Simulation summary

## In2AgAsS2 [I-4m2, tetragonal]
DFT-HSE06 results
remark: doubtful: it includes the strain energy of another functional's geometry
heat of formation: -0.46 eV atom⁻¹

## Ti3Pt4 [I4/mmm]
DFT (LDA) results
remark: doubtful: it includes the strain energy of another functional's geometry
heat of formation: -0.83 eV atom⁻¹

## PdNi2PtLa4 [Pmm2, orthorhombic]
r2SCAN+rVV10 results
heat of formation: -0.63 eV atom⁻¹

## monoclinic cobalt monogermanide
DFT-HSE06 results
heat of formation: 0.06 eV atom⁻¹

## AmS2 [P21/m]
DFT-PBEsol results
remark: not the ground state
heat of formation: -1.54 eV atom⁻¹

## La4ScGa3O12 [P-1]
DFT-PBEsol results
heat of formation: -2.98 eV atom⁻¹

## In2B6N5P3 [P3m1, trigonal]
DFT-r2SCAN results
heat of formation: -0.09 eV atom⁻¹

## ScBiS [P4/nmm]
LAK results
heat of formation: -0.90 eV atom⁻¹

## SnSrAg2Se4 [I-42m, tetragonal]
DFT-HSE06 results
remark: doubtful: it includes the strain energy of another functional's geometry
heat of formation: -0.80 eV atom⁻¹

## ordered Hf0.5Zr0.5S [Pmma, orthorhombic]
RPA@r2SCAN results
heat of formation: -1.69 eV atom⁻¹

## WLi2F6 [P312, trigonal]
MS-B86bl results
remark: doubtful: it relaxed to a cell whose proportions differ from the given one's by over 8%
heat of formation: -2.31 eV atom⁻¹

## Ir3ZrGe2Si2 [Pm, monoclinic]
MACE-MPA-0 (machine-learned potential) results
heat of formation: -0.47 eV atom⁻¹

## Ag2Rh2Ca3SrN2 [Fmmm, orthorhombic]
TPSS results
remark: doubtful: it includes the strain energy of another functional's geometry
heat of formation: -0.48 eV atom⁻¹

## bismuth monoiodide [Pm-3m, cubic]
PET-OMat-S (machine-learned potential) results
remark: doubtful: it includes the strain energy of another functional's geometry
heat of formation: 0.20 eV atom⁻¹
experiment: BiI (C2/m): formation enthalpy -13.33 kcal/mol (298 K)

## LiC2O2 [C2/m, monoclinic]
DFT (LDA) results
heat of formation: -1.21 eV atom⁻¹

## SnZrO3 [Amm2]
DFT-r2SCAN results
heat of formation: -2.67 eV atom⁻¹